Computed values

formula & functional & remark & bond dissociation energy (BDE) at 0 K [eV] \\
\hline
removal of one fluorine atom from an isolated SiF(OH)$_{3}$ molecule to leave Si(OH)$_{3}$ & B2GP-PLYP-D3(BJ)//ωB97X-D3(BJ) & not checked against measurements & 6.98 \\